Calculations on HfI4 adsorbed on α-quartz SiO2(0001) with 9.7 geminal silanols per nm² (coverage 0.70 per nm², intact) with r²SCAN+rVV10 (remark: this method missed its lab check) yield a ΔE_ads (negative means binding) of -0.95 eV.